Computed values

Q: What does hybrid DFT (HSE06) give for orthorhombic Mn₂B₂Si (#65)?
A: The calculated VBM–CBM gap is 0.00 eV.

Q: What does r2SCAN0 give for In2AlN3 (P-3m1)?
A: The calculated VBM–CBM gap is 3.28 eV.

Task: estimate the SCAN result for monoclinic GaAlAs₂ (#12).
Answer: calculated VBM–CBM gap 0.45 eV

Task: estimate the hybrid DFT (HSE06) result for rhombohedral InAlN₂ (#166) (biaxial ε∥ = +0.8%, (112̄0) plane).
Answer: calculated VBM–CBM gap 2.97 eV
When Al0.5In0.5N (alloy, wurtzite, P63mc) is measured, the optical gap is 2.56 eV (film, sputtered on sapphire, degenerate n-type 10^20-10^21 cm-3, Burstein-Moss shifted).

Task: estimate the hybrid DFT (HSE06) result for hexagonal Zr₄InB₂S (#187).
Answer: calculated VBM–CBM gap 0.00 eV

Q: What does GW (G0W0@r2SCAN) give for Zn2OS (Cm)?
A: The calculated VBM–CBM gap is 2.36 eV.
Experimentally, ZnO0.5S0.5 (alloy) has a band gap of 2.6 eV (films by pulsed laser deposition and ALD).

Task: estimate the HSEsol result for cubic RhPt₃ (#221).
Answer: calculated VBM–CBM gap 0.00 eV

Task: estimate the hybrid DFT (HSE06) result for cubic Cs₂ZnPbCl₆ (#225).
Answer: calculated VBM–CBM gap 3.56 eV

Task: estimate the MN15 result for tetragonal Mg₂AuGaSe₄ (#121).
Answer: calculated VBM–CBM gap 3.26 eV

Q: What does sX-LDA give for tetragonal GaAlN₂ (#129)?
A: The calculated VBM–CBM gap is 3.06 eV.

Q: What does WC give for orthorhombic Cd₂Mg₂S₃Se (#25)?
A: The calculated VBM–CBM gap is 1.61 eV.

Task: estimate the rMS-RPBEl result for hexagonal ZrVP (#189) (constrained to the ZrMoP lattice).
Answer: calculated VBM–CBM gap 0.00 eV

Task: estimate the RS-DDH result for cubic cesium hexabromoselenate (#225).
Answer: calculated VBM–CBM gap 3.24 eV

Q: What does hybrid DFT (HSE06) give for tetragonal Zn₂STe (#115) (+0.8% [001] uniaxial strain)?
A: The calculated VBM–CBM gap is 1.92 eV.
As measured, unstrained ZnS0.5Te0.5 (alloy) has a band gap of 2.36 eV.

Task: estimate the hybrid DFT (HSE06) result for orthorhombic Al₅PAsSb₃ (#44).
Answer: calculated VBM–CBM gap 1.60 eV

Task: estimate the r2SCAN+D3(BJ)-ATM result for LaSc2Ga3 (P4/mmm) (+1.6% biaxial strain in the (001) plane, other dimensions held).
Answer: calculated VBM–CBM gap 0.00 eV